Computed values

TlSiTe3 (C2/m, no. 12) / r2SCAN+D3(BJ) / ΔHf: -0.10 eV/atom
Hf4ZrS9Te (P3m1) / rev-vdW-DF2 / density of states N(E) averaged over approximately EF ± 0.4 eV: 0.187 states/eV per atom
GeZrO3 (R3m, no. 160) / GGA-PBEsol (remark: doubtful: two programs disagree under PBEsol) / ΔHf: -2.52 eV/atom
MgCdB4 (Pmma, no. 51) / PET-MAD-S 1.6 (machine-learned potential) / energy relative to the Pmmm ordering: -0.324 meV/atom
orthorhombic SnSe (Pnma, no. 62) / vdW-DF-C09 / electron band mass: 0.20 m_e
TiMn2Ga (Fm-3m, no. 225) / r2SCAN meta-GGA (remark: doubtful) / ρ: 6.601 g/cm3 / mean nearest-neighbour distance: 2.649 Å / lattice parameter a: 6.117 Å / average Mn-site bond length (8 nearest neighbors): 2.649 Å
CoCuAl5 (R3m, no. 160) / r2SCAN meta-GGA / lattice parameter a: 2.796 Å / unit-cell parameter c: 43.74 Å / ρ: 4.331 g/cm3 / mean nearest-neighbour distance: 2.546 Å
PdPtNi4B2 (Amm2), -0.8% biaxial strain in the (001) plane / optB88-vdW / density of states N(E) averaged over approximately EF ± 0.2 eV: 0.626 states/eV per atom
HfZrPtS6 (P3m1) / rev-vdW-DF2 / electron band mass: 0.59 m_e
TaMo2W3Al2 (C2, no. 5) / PET-OMat-S (machine-learned potential) / G_VRH: 107.8 GPa / aggregate Young's modulus Y (VRH): 276.5 GPa / Poisson's ratio νH in the Hill approximation: 0.282 / polycrystalline longitudinal sound velocity: 5.265 km s⁻¹ / transverse sound velocity vt of the polycrystalline aggregate: 2.902 km s⁻¹ / Debye temperature (elastic): 383.2 K
V2S5 (Pmmn, no. 59) / rVV10 / ΔHf: -0.66 eV/atom
BiInCl6 (R-3, no. 148) / r2SCAN meta-GGA / incompressibility: 26 GPa
Cs2InF5 (P4/mmm, no. 123), biaxially strained by -0.75% in the (001) plane / RS-DDH / calculated E_gap: 9.79 eV
W3FeCo4 (I4/mmm, no. 139), same cell size and shape as Cr3FeCo4 / GGA-PBEsol / mean nearest-neighbour distance: 2.413 Å / average W-site bond length (12 nearest neighbors): 2.462 Å
C7H5BrO2 (P21, no. 4) / rVV10 / ΔHf: -0.30 eV/atom
CsRbAg6Te4 (C2/m, no. 12), +1.6% [001] uniaxial strain, lateral dimensions fixed / mBEEF / calculated direct band gap: 2.661 eV
AgC4N3 (Ima2) / HSE06+BSE / EB of the lowest-lying direct exciton: 1.706 eV / lowest bright exciton energy: 4.021 eV / index of refraction at 589 nm (excitons included): 2.082
Sr4CrFeO6 (C2/m, no. 12) / DFT-LDA / calculated E_gap: 0.00 eV
Ba2RuMgN (P4/mmm) / r2SCAN+SOC / mean atomic volume: 26.5 Å^3/atom
KLiInAs (R3m, no. 160) / GGA-PBEsol / ΔHf: -0.38 eV/atom
Au5Ge (R32, no. 155) / r2SCAN-L (remark: doubtful: it includes the strain energy of another functional's geometry) / ΔHf: 0.11 eV/atom
SnPtO4 (Cmmm, no. 65), biaxially strained by -0.75% in the (100) plane / HSE06 hybrid DFT / calculated E_gap: 1.52 eV
Rh3Ni5 (I-4m2, no. 119) / r2SCAN meta-GGA / magnetic moment per atom: 0.94 μB per atom
CuO (Cmce, no. 64), uniaxial strain ∥ [100]: +0.5% / r2SCAN meta-GGA / lattice parameter a: 3.911 Å / b-axis lattice constant: 5.386 Å / unit-cell parameter c: 7.806 Å / ρ: 6.426 g/cm3 / mean nearest-neighbour distance: 1.956 Å / smallest first-neighbour distance of oxygen: 1.956 Å; vs experiment: unstrained CuO (tenorite, C2/c): density = 6.5 g/cm³
Fe4Pd3Ni (I4/mmm, no. 139), biaxially strained by +1.6% in the (001) plane / GGA-PBEsol / magnetic moment per atom: 1.64 μB per atom
AuNi2Sn2 (Pmma, no. 51) / PET-OMat-S (machine-learned potential) / mean atomic volume: 17.1 Å^3/atom
SnSi4Ge4C (Cm), +1.5% biaxial strain in the (100) plane / PET-OMat-S (machine-learned potential) / E_strained − E_unstrained: 4.416 meV/atom / average in-plane stress (σxx + σyy)/2 (tensile > 0): 2.266 GPa
CsAgC2 (P42/mmc, no. 131) / DFT-LDA / ΔHf: 0.48 eV/atom
UPt4Cd (F-43m, no. 216) / PET-OMat-S (machine-learned potential) (remark: not the ground state) / polycrystalline longitudinal sound velocity: 3.984 km s⁻¹ / transverse sound velocity vt of the polycrystalline aggregate: 2.134 km s⁻¹ / Debye temperature (elastic): 269.1 K
CoRu2Pd (P4/mmm) / PBEsol+DMFT / highest long-lived on-site d-electron moment in the paramagnetic (PM) phase: 0.588 Bohr magnetons / largest instantaneous d-shell magnetic moment: 1.603 Bohr magnetons / effective mass enhancement: 1.566
Ce4CuIn3 (P4/mmm) / r2SCAN meta-GGA / mean atomic volume: 24.6 Å^3/atom
HfPdMn (I4mm) / GGA-PBEsol (remark: not the ground state) / ΔHf: -0.27 eV/atom